bare Pt(111), surface Pt atom (bonded to 9 Pt, and to O of the adsorbate; level with the adsorbate-free surface's top heavy atom; one of 2 alike) beside the adsorbed product of the step H2O → OH* + H* (H2O dissociates at a bond to H), coverage 0.94 per nm² by RPBE ΔSCF on r2SCAN+rVV10 geometries (remark: the program warned about the relaxation's electronic state; the product may have lower forms) -> binding energy of the Pt 4f7/2 photoemission line (zero at the Fermi level, calibrated using one measured line) 71.07 eV, ΔEB(Pt 4f7/2) relative to the substrate line 0.01 eV